IrRh₃Cu₃ (space group P6₃/m) by r2SCAN+SOC → DOS within ~0.4 eV of EF 0.976 states/eV per atom
Tl₂WBr₆ (space group I4/m) by BEEF-vdW → DOS within ~0.2 eV of EF 1.220 states/eV per atom
L12 PdCu₃, Pt_Cu center, substitution level 1/24 by DFT (r2SCAN) → cell parameter a 3.687 Å, mean distance between the dopant and its 12 nearest neighbours 2.643 Å, relative change in mean atomic volume 1.170 %
Ti4Pd4Au3 (space group I4/mmm), (001) surface, 15.7 Å film by r2SCAN+SOC (remark: doubtful: it includes the strain energy of another functional's geometry) → γ_surf 2.1 J m-2
CrNbCN(112̄0) surface (space group R3m), 9.2-Å-thick slab by DFT (r2SCAN) → magnetic moment per atom 0.7 μB/atom
Sn3Ge5SeTe7 (space group P1), Ga substituting for Ge (site 5 of 5), 1 in 10 by revTPSS (remark: doubtful: it includes the strain energy of another functional's geometry) → energy of substitution -0.2 eV
In₃GaN₂As₂(010) surface (space group Cm), 3.8-Å-thick slab by DFT (PBEsol) → valence band maximum below the vacuum level 5.3 eV
HfTiS₂Se₂ (space group P2/m) by vdW-DF-C09 → DOS within ~0.4 eV of EF 0.195 states/eV per atom
Sc₅HfN₆(010) surface (space group C2/m), 4.7-Å-thick slab by r2SCAN+SOC → DOS within ~0.2 eV of EF 0.223 states/eV per atom
Sc3NiAl3Si2 (space group P-62m) by DFT (r2SCAN) → E_form -0.8 eV atom⁻¹
MgCdZn₈Te₁₀ (space group P1), neutral Zn_Te center (site 8 of 10), vs. pure elements, 40 atoms/cell by TM (remark: doubtful: it includes the strain energy of another functional's geometry) → E_f 3.6 eV
Cd6HgS4Se3 (space group R3m), Zn substituting for Cd (site 4 of 6), 1 in 18 by hybrid DFT (HSE06) (remark: doubtful: it includes the strain energy of another functional's geometry) → energy of substitution -0.3 eV
Cd2SSe (space group P-1), neutral Cd vacancy (next to 2 S and 4 Se), 36-atom cell by hybrid DFT (HSE06) → calculated largest gap near EF 0.975 eV, calculated gap between the highest occupied and lowest unoccupied levels 0.000 eV
AuIn₂(311) surface (space group Fm3̄m), 7.9-Å-thick slab by DFT (PBEsol) → DOS within ~0.2 eV of EF 0.472 states/eV per atom
half-Heusler YbPdBi(110) surface, 11.7-Å-thick slab by hybrid DFT (HSE06) → calculated energy band gap 0.0 eV
ordered Mg₀.₄Zn₀.₆Se(100) surface (space group I4̄m2), 8.1-Å-thick slab by DFT (PBEsol) → electron affinity 3.8 eV